(001) CuCl2 surface, top Cu atom (originally bonded to 4 Cl) carrying 2 OiPr (the surface has 2 Cl fewer), A = 1.67 nm² per surface cell; r2SCAN+rVV10 (remark: a lower magnetic state may exist; a state may be metastable); atomic charge of Cu from Bader analysis: 1.11 e; net Bader charge of all ligands: -1.04 e; outward displacement of the Cu atom: 0.41 Å; shortest bond length between the Cu atom and the surface: 2.33 Å; Nb(Cu–surface), remaining: 2
Cu2O (111) surface, no adsorbates, top Cu atom (originally bonded to 1 O) carrying 1 Cl and 1 PMe3 (the surface has 1 H on its O atoms), A = 1.24 nm² per surface cell; r2SCAN+rVV10 (remark: a state may be metastable; its electronic state is in doubt); atomic charge of Cu from Bader analysis: 0.48 e; net Bader charge of all ligands: -0.32 e; outward displacement of the Cu atom: 2.37 Å; shortest bond length between the Cu atom and the surface: 2.06 Å; Nb(Cu–surface), remaining: 1